Calculated properties

PbO-type FeTe by rSCAN (remark: doubtful: it includes the strain energy of another functional's geometry) => ΔE relative to P63/mmc -166.0 meV/atom